First-principles data

GGA-PBEsol predicts that AlAsO4 [Cmmm] has a theoretical band gap of 1.47 eV.
r²SCAN predicts that Hf2NbCN2 [I4/mmm] has a volume of 11.6 Å³ per atom.
DD-r2SCANH gives SrYAgSe3 [Cmcm] a theoretical smallest direct gap of 2.821 eV.
GGA-PBEsol predicts that the W-Zn-Al compound WZnAl2 [I-4m2] has a lowest optical phonon at the zone centre (negative if imaginary) of 136.9 cm⁻¹.
OFR2 predicts that strontium hafnium oxide (Sr6HfO8) [Fm-3m] (remark: doubtful) has a hole mass (harmonic mean over directions) of 1.326 m_e.
r²SCAN gives the Sc-Pd-Li-Au compound Sc2Pd2LiAu [Amm2] a density of 8.137 g/cm³, a mean distance to the nearest neighbour of 2.728 Å, a lattice constant a of 4.790 Å, a lattice constant b of 4.800 Å, a lattice constant c of 8.994 Å and a mean distance from the Li site to its 10 nearest neighbours of 2.878 Å.
SCAN gives CaPd2As2 [I4/mmm] a density of states within about 0.2 eV of the Fermi level of 0.362 states/eV per atom.
MACE-MPA-0 (machine-learned potential) predicts that In5GaSb5As [P3m1] has a lowest optical phonon at the zone centre (negative if imaginary) of 22.71 cm⁻¹.
HISS gives Sr2Cd2SiGe [P4mm] a density of states within about 0.2 eV of the Fermi level of 0.115 states/eV per atom.
Stillinger-Weber (force field) gives ZnCd2HgS3Se [Pm] a shear modulus (Hill average) of 33.66 GPa, a Young's modulus (Hill average) of 86.42 GPa, a highest zone-centre vibration of the computed cell of 414.4 cm⁻¹, an energy of mixing from Cd3HgS3Se and Zn3HgS3Se in the Amm2 structure of 13.41 meV/atom, a Poisson's ratio (Hill average) of 0.284 and a longitudinal speed of sound in a polycrystal of 4.426 km/s.
r²SCAN gives cadmium chromium fluoride (CdCrF6) [R-3] (keeping the ZnCrF6 lattice) (remark: without LO-TO splitting) a top optical phonon of 645 cm⁻¹.
r2SCAN+D3(BJ)-ATM gives HfS2 [P21/c] a theoretical smallest direct gap of 1.577 eV.